First-principles data

- Pd3Au [Fm-3m]: EAM (force field) (remark: doubtful: the cell and its end members may not have kept one structure) energy of mixing from Au and Pd in the Im-3m structure -30.47 meV/atom
- cubic PdAu₃ intermetallic [Fm3̄m]: MS2 (remark: doubtful: it includes the strain energy of another functional's geometry) energy of mixing from Au and Pd in the Im-3m structure -68.53 meV/atom